Calculated properties

When O1-NiO2 in P-3m1 ((0001) biaxial strain, ε = -1%) is calculated with PBE0, the calculated band gap is 3.07 eV. We ran GLLB-SC on cubic perovskite HfO3Sn (at a pressure of 3 GPa) and found that its hole mass (harmonic mean over directions) is 0.461 m_e.